DFT results

Q: What does PBEsol give for Ru3Ga4 (space group C2/m) (-0.5% biaxial strain in the (100) plane)?
A: The density of states within about 0.2 eV of the Fermi level is 0.747 states/eV per atom, the energy relative to the unstrained cell is 0.291 meV/atom and the mean in-plane stress, positive in tension is -0.658 GPa.